{"formula": "Zr2AlSi3", "sg": "Amm2", "xc": "DFT (r2SCAN)", "optical dielectric constant (real part, 633 nm)": 9.6, "imaginary part of the dielectric constant at a wavelength of 633 nm": 20}
{"formula": "BiNa4H", "sg": "C2/m", "xc": "r²SCAN+rVV10 shifted to the HSE06 gap", "index of refraction at 589 nm for light polarized 23° from the c-axis": 3.26, "589 nm refractive index along an indicatrix axis inclined at 11° to a": 3.41, "nb(589 nm)": 3.72}
{"formula": "Co5Ta4", "sg": "I4/mmm", "xc": "DFT (r2SCAN)", "remark": "metallic, and in good metals electrons carry most of the heat", "Pugh's ratio B/G": 2.52, "longitudinal sound velocity [km s⁻¹]": 4.97, "shear sound velocity [km s⁻¹]": 2.53, "average speed of sound [km s⁻¹]": 2.84, "θ_Debye [K]": 352, "minimum lattice thermal conductivity [W m-1 K-1]": 0.97}
{"formula": "MoW2", "sg": "Fmmm", "xc": "DFT (r2SCAN)", "optical dielectric constant (real part, 633 nm)": 5.9, "imaginary part of the dielectric constant at a wavelength of 633 nm": 28}
{"formula": "NiYP", "sg": "P6_3/mmc", "xc": "DFT (r2SCAN)", "average net Bader charge per Y atom [e]": 1.76, "average net Bader charge per Ni atom [e]": -0.49, "average net Bader charge per P atom [e]": -1.27}
{"formula": "Ga6Pt4Y", "sg": "P-6m2", "xc": "DFT (r2SCAN)", "density of electronic states at εF [per eV per atom]": 0.35}
{"formula": "Ca3Co4Ge4", "sg": "I-43m", "xc": "DFT (r2SCAN)", "bulk elastic modulus [GPa]": 82}
{"formula": "NiFe2Ti3P6O24", "sg": "P1", "xc": "hybrid DFT (HSE06)", "maximum absolute site-projected moment within Fe spheres [Bohr magnetons]": 3.57, "maximum absolute site-projected moment within Ni spheres [Bohr magnetons]": 1.74}